DFT results

| Compound | Symmetry | Method | Result |
|---|---|---|---|
| RhSeCl | P3m1 | r²SCAN+rVV10 | heat of formation -0.8 eV atom⁻¹ |
| Nb$_{2}$V$_{4}$C$_{3}$S$_{3}$ | No. 15 | r2SCAN | Nb 4d contribution to N(E$_{F}$) in states per eV per Nb atom 0.54; V 3d contribution to N(E$_{F}$) in states per eV per V atom 0.95; C 2p contribution to N(E$_{F}$) in states per eV per C atom 0.055; S 3p contribution to N(E$_{F}$) in states per eV per S atom 0.085 |
| PbAc2CoO6 | P21/c | HSE06 | calculated minimum direct energy gap 2.16 eV; bandgap calculated with spin–orbit coupling (SOC) 2.17 eV |
| YPt$_{2}$Si | No. 62 | r2SCAN | heat of formation -1.2 eV atom⁻¹ |
| ZrSnCl$_{6}$ | No. 163 | r²SCAN+rVV10 | 4d orbital population per Zr atom (occupied states) 2.4; 5s orbital population per Sn atom (occupied states) 1.9; DOS-weighted average of E − E$_{VBM}$ over occupied Sn 5s states -4.27 eV; 5p orbital population per Sn atom (occupied states) 1.3; 3p orbital population per Cl atom (occupied states) 5.4; DOS-weighted average of E − E$_{VBM}$ over occupied Cl 3p states -2.59 eV |
| MnPaReO$_{6}$ | No. 163 | r²SCAN+U shifted to the HSE06 gap | calculated absorption onset relative to the band gap 0.07 eV; direct absorption edge (α = 10 μm⁻¹) 1.58 eV; direct absorption coefficient at 589 nm 2.0 per μm; photovoltaic efficiency limit of a 0.5 μm film from direct optical transitions 19.7 % |
| Pt$_{5}$IrSe$_{12}$ | No. 12 | r²SCAN+rVV10 | Pt 5d contribution to N(E$_{F}$) in states per eV per Pt atom 0.086; Ir 5d contribution to N(E$_{F}$) in states per eV per Ir atom 0.40; Se 4p contribution to N(E$_{F}$) in states per eV per Se atom 0.25 |
| Cs3Rb5H8 | R-3m | r²SCAN+rVV10 | calculated minimum direct energy gap 2.51 eV |